CdBe₃O₄ in I4̄2m (on the lattice of Be3ZnO4) was studied in DFT-PBE, where its modulus of rigidity (Hill average) equals 81.30 GPa, its aggregate Young's modulus Y (VRH) equals 219.4 GPa, its second-order elastic constant C11 equals 339.0 GPa, its second-order elastic constant C12 equals 216.6 GPa and its second-order elastic constant C13 equals 200.8 GPa.
Within PET-OMat-S (machine-learned potential), Mo₂W₅ in Fmmm (-3% biaxial strain in the (001) plane) is found to have a volume of 15.5 Å3/atom.
Within DFT (r2SCAN), AlGa₂Sc₃N₆ in Cm (at 16 GPa) is found to have a maximum distance from N to its first-shell neighbors of 2.138 Å and a relative volume variation of -8.534 %.
ScIrSi3 in I4mm (+3% uniaxial strain along [110]) was studied in DFT-PBE, where its D(E) averaged from about 0.2 eV below to about 0.2 eV above E_F equals 0.313 states/eV per atom, its energy difference ΔE with respect to the unstrained lattice equals 4.107 meV atom⁻¹ and its applied uniaxial stress (σ > 0 for tension) equals 2.751 GPa.
2H-germanium (-0.75% biaxial strain in the (0001) plane) was studied in DFT-PBEsol, where its lattice strain perpendicular to the (0001) planes equals 0.342 %.
Within PBE0, Al₃PAsSb in P3m1 (+2% uniaxial strain along [11-20], other dimensions held) is found to have a computed band gap E_g of 1.78 eV.
ZrBaP₂O₈ in P3̄m1 was studied in PET-OMat-S (machine-learned potential), where its bulk modulus equals 63 GPa.
AlGaCu₂O₄ in P3̄m1 (+1.2% biaxial strain in the (0001) plane) was studied in DFT-PBEsol, where its lattice parameter a equals 2.947 Å, its c equals 11.32 Å, its mass density equals 5.617 g/cc, its average nearest-neighbor distance ⟨d_NN⟩ equals 1.877 Å, its minimum distance from Cu to its nearest neighbors equals 1.846 Å and its maximum distance from Cu to its first-shell neighbors equals 1.851 Å.
LuLaCO in R3m was studied in SevenNet-0 (machine-learned potential), where its formation energy equals -1.66 eV/atom.
ScB₂N₃ in P3m1 was studied in DFT (r2SCAN) (remark: doubtful: the average over energy may be far from the value at the Fermi level itself, and can even change the other way), where its D(E) averaged from about 0.4 eV below to about 0.4 eV above E_F equals 0.403 states/eV per atom.
Within PET-OMat-S (machine-learned potential), Li2AgTl in Fm-3m is found to have a modulus of rigidity (Hill average) of 13.16 GPa, an aggregate Young's modulus Y (VRH) of 35.05 GPa, a second-order elastic constant C11 of 40.16 GPa, a second-order elastic constant C12 of 32.07 GPa, a second-order elastic constant C44 of 27.37 GPa and a ν_H of 0.332.
ordered W₀.₅Mo₀.₅S₂ in P6̄m2 (+1.5% biaxial strain in the (0001) plane) was studied in DFT-PBE, where its hole effective mass (harmonic mean over directions) equals 0.623 m₀.
MgNiO2 in P3m1 was studied in hybrid DFT (HSE06), where its computed band gap E_g equals 4.22 eV.
Within PW91, Ti₂SrPbO₆ in P4/mmm is found to have a computed E_g^dir of 2.015 eV.
Within hybrid DFT (HSE06), an atomically thin sheet of SnScSbSe₄ (remark: doubtful) is found to have an ionization potential of 4.95 eV.
MnFeSb in P4/nmm was studied in PET-OMat-S (machine-learned potential), where its volume equals 16.2 Å3/atom.
Within SevenNet-l3i5 (machine-learned potential), PtCo₃Si₈ in Cmmm is found to have a bulk modulus of 163 GPa.
In3AlP2As2 in Cm (-1% biaxial strain in the (001) plane) was studied in PW91, where its m_e* equals 0.06 m₀.
Nb2Ni3Ag in R-3m was studied in DFT (LDA), where its D(E) averaged from about 0.2 eV below to about 0.2 eV above E_F equals 1.636 states/eV per atom and its largest local magnetic moment (spin contribution) equals 0.002 μ_B.
Within PET-OMat-S (machine-learned potential), ordered PbTe₀.₅S₀.₅ in R3̄m (+3% biaxial strain in the (0001) plane, other dimensions held) is found to have a softest optical mode frequency at q = 0 (negative if unstable) of -56.61 cm^-1.
Within MACE-MPA-0 (machine-learned potential), AlBiSc₂O₆ in R3 (remark: without LO-TO splitting) is found to have a maximum zone-center phonon frequency (no LO-TO splitting) of 623 cm^-1.
Zr6AlSiC4 in P-6m2 was studied in DFT-PBE (remark: doubtful: it includes the strain energy of another functional's geometry), where its formation energy equals -0.83 eV/atom.
ScInAl2N4 in Ama2 was studied in PET-OMat-S (machine-learned potential), where its bulk modulus equals 152 GPa.
WCePb₂S₆ in P4/mmm was studied in SevenNet-0 (machine-learned potential) (remark: without LO-TO splitting), where its maximum zone-center phonon frequency (no LO-TO splitting) equals 402 cm^-1.